{"compound": "LuSi (lutetium monosilicide)", "space_group": "No. 63", "system": "lutetium-on-silicon-site plus silicon monovacancy pair", "method": "DFT (r2SCAN)", "remark": "this method missed its lab check on diffusion in compounds; a lower path may exist", "migration energy along the b axis [eV]": 4.13, "Qb (formation plus migration), stoichiometric composition at 300 °C [eV]": 9.25}
{"compound": "β-Si3N4(0001) with 6.0 × 10¹⁴ cm⁻² OH and 6.0 × 10¹⁴ cm⁻² NH", "system": "reaction O-H* + Mo(NMe2)4 → O-Mo(NMe2)3* + HNMe2 (Mo(NMe2)4 = tetrakis(dimethylamido)molybdenum), 1.50 nm² surface unit cell, gas-phase pressure of 10 Pa", "method": "transition-state theory on ωB97M-V//r2SCAN+rVV10", "remark": "r2SCAN+rVV10 missed its lab check on sticking probabilities; from a constrained structure, not a true saddle; the slab has a lower form; with estimated vibrations", "Arrhenius activation energy referenced to the adsorbed state at 250 °C [eV]": 0.49, "log10(k/s⁻¹) from the adsorbed state at 250 °C": 5.2, "log10 of the reactive sticking probability at 250 °C": -5.0}
{"compound": "the reaction HCOOH* → CHOH* + O* on Ru(0001) precovered with 1.3 (EtCp) per nm²", "system": "1.59 nm² cell", "method": "RPBE//rev-vdW-DF2", "remark": "the clean surface's cell may differ in width", "transition-state destabilisation relative to the clean surface, both energies referenced to the gas (positive = less stable) [eV]": 0.18}
{"compound": "the gas-phase abstraction Ga(C2H5)3 + OH → Ga(C2H4)(C2H5)2 + H2O", "method": "PW6B95-D3(BJ)//ωB97X-D3(BJ)", "remark": "the same calculation in ωB97M-V missed its lab check on activation energies; the saddle lies below the separated products", "activation enthalpy at 298 K relative to the separated reactants on the doublet surface [kJ mol⁻¹]": -125.3}
{"compound": "Ir(111)-(2×2) with 0.25 ML of O in fcc sites", "system": "Ru atom (bonded to H and 10 C) of intact adsorbed Ru(EtCp)2, adsorbed at an areal density of 0.98/nm²", "method": "r2SCAN ΔSCF on r2SCAN+rVV10 geometries", "remark": "not checked against measurements; partly dissociated, with a bond stretched by over 18%; less sure for a transition metal in a compound", "core-level Ru 3d5/2 binding-energy shift (relative to Ru bonded to 10 C in gaseous Ru(EtCp)2, after adding the adsorbate-free surface's work function) [eV]": 0.92, "initial-state part of the Ru 3d5/2 shift (relative to Ru bonded to 10 C in gaseous Ru(EtCp)2, after adding the adsorbate-free surface's work function) [eV]": 2.75, "final-state (screening) part of the Ru 3d5/2 shift (relative to Ru bonded to 10 C in gaseous Ru(EtCp)2, after adding the adsorbate-free surface's work function) [eV]": -1.83}
{"compound": "vacuum-separated ZrO2 (011) slab containing 8 cation planes and constructed from the non-centrosymmetric orthorhombic structure (space group Pca2_1)", "system": "polar axis along c, 1 NH3 adsorbed on each surface per 38 Å² cell", "method": "r2SCAN+rVV10", "remark": "not checked against measurements; it may have no barrier to the lower form; only metastable", "polar displacement at the film centre normalised to bulk, projected on the bulk polarisation direction [%]": 63, "magnitude of the in-plane cation–anion polar displacement at the film center [angstrom]": 0.193, "polar cation shift u⊥ w.r.t. anions (film center, toward the + face) [angstrom]": 0.067}
{"compound": "gas-phase dissociation Mo(tBu)Cl5⁺ (rearranged) → Mo(tBu)Cl4 + Cl⁺", "method": "ωB97M-V//ωB97X-D3(BJ)", "remark": "not checked against measurements", "ΔE_diss(0 K) [eV]": 8.05}
{"compound": "CH3CH2NHCH3* → CH3NHCH2CH2* + H* on Ni/Si-terminated NiSi(111)", "method": "harmonic transition-state theory on RPBE//rev-vdW-DF2", "log10(kf/s⁻¹) at 200 °C": -3.8, "log10(kf/s⁻¹) at 300 °C": -1.1, "log10(kf/s⁻¹) at 400 °C": 0.9, "log10(k_rev/s⁻¹) at 300 °C, per site at unit coverages": -2.8, "log10 of the reaction probability per incident gas molecule at 300 °C": -13.3}